DFT results

formula	symmetry	theory	distance to the next valence band [eV]
C10H11ClN2OS	P-1	r2SCAN+rVV10	0.08